Simulation summary

Compound  Symmetry  Theory  Theoretical lowest direct band-gap energy E_dir [eV]
HfGe3O8  C2/m  optB86b-vdW+U  1.665